Computed values

Q: What does PBE give for rock-salt TiN (Fm-3m)?
A: The cell parameter a is 4.249 Å, the ρ_calc is 5.356 g cm⁻³, the mean nearest-neighbor separation is 2.125 Å and the minimum atomic pair distance r_min is 2.125 Å.
In the lab, it shows a = 4.235 Å (NaCl type) and a density of 5.3 g/cm³.

Q: What does r²SCAN give for a (0 0 1) slab of orthorhombic ZnSb (4.0 Å thick film)?
A: The mean nearest-neighbor separation is 2.515 Å, the slab thickness d between the centres of the outermost atoms is 2.189 Å and the minimum atomic pair distance r_min is 2.486 Å.

Task: estimate the vdW-DF-cx result for Si3 Sn1 (I4̄2d, #122).
Answer: volume 18.8 Å³ per atom

Q: What does LDA (VWN) give for Ti3TaNb2C6 (P2/m)?
A: The DOS near EF (about ±0.4 eV) is 0.305 states/eV per atom.

Q: What does PBE0 give for Na2AgCuO4 (P-1)?
A: The computed widest band gap in the vicinity of the Fermi level is 3.121 eV and the computed energy separation between the highest filled and lowest empty states is 3.121 eV.

Task: estimate the r²SCAN result for a (1 1 1) slab of L12-ordered Fe₃Pt (6.4 Å thick film).
Answer: work function 4.93 eV

Q: What does PBE give for the (110) surface of TaMo2 (Fmmm) (5.3 Å film)?
A: The surface energy γ is 2.96 J/m².

Task: estimate the PBEsol result for a neutral lanthanum vacancy defect (VLa) in hexagonal La₂O₃ (30 atoms per supercell).
Answer: largest on-site spin moment 0.244 μB

Q: What does PBEsol give for C1 Ni1 O3 (R3̄c, #167) (remark: doubtful)?
A: The computed widest band gap in the vicinity of the Fermi level is 1.465 eV and the computed energy separation between the highest filled and lowest empty states is 1.465 eV.

Task: estimate the LDA result for O1 S5 W2 (I4/mmm, #139).
Answer: volume 22.1 Å³ per atom

Q: What does PBEsol give for a neutral Co vacancy in 2H-BaCoO3 (P63/mmc) (30-atom cell)?
A: The DOS near EF (about ±0.4 eV) is 0.482 states/eV per atom, the spin polarization near the Fermi level is -72.91 %, the net spin magnetization integrated over the cell is 8.999 μB and the largest on-site spin moment is 1.286 μB.

Q: What does HSE06 give for Ge1 Sb2 Se4 (R3m, #160)?
A: The computed Eg is 0.34 eV.

Task: estimate the PET-OMat-S (machine-learned potential) result for the (010) surface of Fe3Ni (Cmmm) (5.8 Å film).
Answer: surface energy γ 2.36 J/m²

Task: estimate the r²SCAN result for Si substituting for Ga (site 3 of 4) in Ga4Al3Sb7 (Cm) (1 in 12).
Answer: cell parameter a 7.555 Å, unit-cell parameter b 4.373 Å, lattice parameter c 24.90 Å, mean dopant-site bond length (CN = 4) 2.650 Å and lattice volume change on a per-atom basis 0.471 %

Q: What does PBEsol give for the (100) surface of SnSi2Ge3 (I-4m2) (6.1 Å film, hydrogen-capped)?
A: The electron affinity (EA) is 3.47 eV.

Task: estimate the PBE result for Al3 As2 In1 P1 Sb1 (Pmm2, #25) (remark: doubtful).
Answer: direction-averaged hole mass mh (harmonic mean) 0.184 m_0

Q: What does PBE give for Nb substituting for Zr in ZrPt3Si4 (Pm) (under -3% of biaxial strain in the (001) plane (on the ordered crystal's own axes), 1 in 4)?
A: The DOS near EF (about ±0.4 eV) is 0.433 states/eV per atom.

Q: What does r²SCAN give for the (11-20) surface of Ga2Al3As5 (Cm) (6.0 Å film)?
A: The electron affinity (EA) is 4.88 eV.

Task: estimate the PBE result for neutral antisite carbon on the silicon sublattice (CSi) in C3 Si2 Sn1 (Imm2, #44) (30 atoms per supercell).
Answer: mean outward relaxation of the nearest neighbours around the defect -0.233 Å and max. displacement of host atoms 0.244 Å

Q: What does PBE+D3(BJ) give for tantalum at the niobium position (TaNb) in 3R-Nb₂CS₂ (doped with 7.14% tantalum)?
A: The DOS near EF (about ±0.4 eV) is 0.284 states/eV per atom.

Task: estimate the PBE+D2 result for a sheet of GeSb2Se2Te2 (R3m) (1 layer) (remark: doubtful).
Answer: electron affinity (EA) 5.28 eV

Q: What does MS2 give for B3 Ga1 P4 (P4̄3m, #215)?
A: The E_form is -0.25 eV/atom.

Q: What does PBE give for a two-dimensional (2D) nanosheet of Bi1 La1 O1 S1 Se1?
A: The conduction-band effective mass is 0.13 m_0.

Q: What does PW91 give for a (1 1 1) slab of Ca1 Cl2 (Fm3̄m, #225) (7.6 Å thick film) (remark: doubtful: it includes the strain energy of another functional's geometry)?
A: The surface energy γ is 0.14 J/m².

Task: estimate the PBE result for Ba1 O6 Sr1 Ti2 (I4mm, #107).
Answer: cell parameter a 5.612 Å and lattice parameter c 8.165 Å

Q: What does LDA give for carbon at the nitrogen position (CN) in CuAu-ordered AlGaN₂ (sublattice concentration 1/16)?
A: The cell parameter a is 3.127 Å, the lattice parameter c is 4.412 Å, the mean dopant-site bond length (CN = 4) is 1.939 Å and the lattice volume change on a per-atom basis is 0.933 %.

Q: What does PBE give for a neutral nitrogen vacancy defect (VN) (site 3 of 8) in Ge1 N8 Si5 (Pm, #6) (relative to the pure elements, supercell of 42 atoms)?
A: The formation enthalpy is 5.14 eV.

Task: estimate the LDA result for a two-dimensional (2D) nanosheet of Ga2 S1 Se1 (P6₃mc, #186) (1L) (remark: doubtful).
Answer: VBM depth below vacuum 6.10 eV

Q: What does PET-OMat-S (machine-learned potential) give for manganese at the tungsten position (MnW) in Mo1 N2 W1 (P6₃/mmc, #194) (sublattice concentration 1/8)?
A: The energy of substitution is -0.44 eV.

Q: What does PBE give for iron at the scandium position (FeSc) in Bi1 O3 Sc1 (R3c, #161) (sublattice concentration 1/6)?
A: The energy of substitution is 6.00 eV.

Q: What does PBEsol give for Al1 As2 Ga2 N1 (Pm, #6)?
A: The E_form is -0.30 eV/atom.

Task: estimate the rVV10 result for antimony at the selenium position (SbSe) (site 1 of 6) in Nb1 Pd1 Se6 Ta1 (Cm, #8) (sublattice concentration 1/30).
Answer: cell parameter a 12.65 Å, unit-cell parameter b 3.422 Å, lattice parameter c 10.70 Å, mean dopant-site bond length (CN = 3) 2.945 Å and lattice volume change on a per-atom basis 0.393 %